First-principles data

Ba$_3$As$_2$O$_8$ [R$\bar{3}$m], self-trapped hole polaron
functional: DFT-r2SCAN
polaron binding energy: 0.98 eV
E$_t$ − E$_v$: 2.82 eV
lattice deformation energy: 1.84 eV
hopping energy barrier E$_{hop}$: 0.10 eV

Lu5GaS9 [P-1], self-trapped electron
functional: DFT-r2SCAN
remark: no self-trapped carrier was found
polaron binding energy: 0.00 eV

C14H14N12O6Zn [P-1], self-trapped electron
functional: r2SCAN+rVV10
polaron binding energy: 0.48 eV
depth of the level below the bottom of the conduction band: 1.00 eV
lattice deformation energy: 0.52 eV
hopping energy barrier E$_{hop}$: 0.20 eV

Cu$_3$La$_3$Sb$_4$ [I$\bar{4}$3d], small electron polaron
functional: DFT-r2SCAN
remark: no self-trapped carrier was found
polaron binding energy: 0.00 eV

CuYOSe [P4/nmm], self-trapped hole polaron
functional: DFT-r2SCAN
remark: no self-trapped carrier was found
polaron binding energy: 0.00 eV

monoclinic Al$_2$Y$_4$O$_9$, small electron polaron
functional: DFT-r2SCAN
remark: the carrier may be free
polaron binding energy: 0.40 eV
depth of the level below the bottom of the conduction band: 1.95 eV
lattice deformation energy: 1.55 eV